crystal	symmetry	theory	result
C2 N1 O3 Sc6	C2/m	r2SCAN meta-GGA	cell volume per atom 12 Å³ per atom
Br6 Cs1 V1 Y1	P312	r²SCAN+U+rVV10	ΔHf -1.8 eV atom⁻¹